Calculated properties

With rev-vdW-DF2, we obtain for HCOOH* → HCOO* + H* on Ru(10-15) precovered with 1.2 dmpd nm⁻² (1.69 nm² cell, dmpd: 2,4-dimethylpentadienyl) a stretched O-H bond length in the TS geometry (bond breaking) of 1.33 angstrom, a ν$_{imag}$ of the transition state (magnitude, slab frozen) of 1077 cm-1, a net charge on the adsorbate at the saddle point (Bader partitioning) of -0.40 e and a ΔZPE‡ (forward) of -0.19 eV.